BaBi2O6 [P-31m]; evGW0; computed band gap 3.39 eV; vs measured: band gap = 1.93 eV (PbSb2O6 type)
SrCa$_5$O$_6$ [C2/m]; G0W0 with spin-orbit coupling; computed band gap 6.28 eV
TaNb$_4$C$_4$ [I4/m]; r2SCAN; computed band gap 0.00 eV
ordered Cd$_{0.5}$Zn$_{0.5}$GeP$_2$ [I-4]; r2SCAN; computed band gap 1.36 eV
In12OsV3O28 [Imm2]; HSE06; computed band gap 1.79 eV
Lu5C2Cl9 [P-1]; r2SCAN; computed band gap 2.34 eV
LuTa$_3$O$_9$ [P2$_1$/m]; HSE06; computed band gap 4.12 eV
SrLaGaO4 [P212121]; DD-RSH-CAM with spin-orbit coupling; computed band gap 6.76 eV